First-principles data

crystal & symmetry & system & functional & density of states within about 0.4 eV of the Fermi level [states/eV per atom] \\
\hline
HfZrTi2N4 & P4mm, #99 & - & TM & 0.393 \\
Nb2AlSb3 & P-4m2 & Si substituting for Sb (8-fold site), 1 in 24 & r2SCAN & 0.269 \\